First-principles data

Σ = 5 (310) symmetric tilt boundary about [001] in fcc copper decorated with substitutional lead, one Pb per 0.20 nm² of grain boundary, 0 K tensile test along the boundary normal without Poisson contraction, 40-site bicrystal, smallest width 3.6 Å, boundary separation 12 Å, strain referenced to the pristine bicrystal length, tensile positive by GGA-PBEsol (remark: not fully relaxed) → axial stress at an applied strain of 24% 9.3 GPa
(11-21)/[1-100] symmetric tilt GB in hcp Ti, elongated normal to the grain boundary at 0 K with transverse dimensions constrained, 36-site bicrystal of least width 5.1 Å, boundaries separated by 13 Å, 450 eV plane-wave cutoff, strain based on the clean bicrystal's length, positive values tensile by r²SCAN (remark: a lower structure of the boundary may exist; the cell's two boundaries interact; not fully relaxed) → axial stress at an applied strain of 36% 12.0 GPa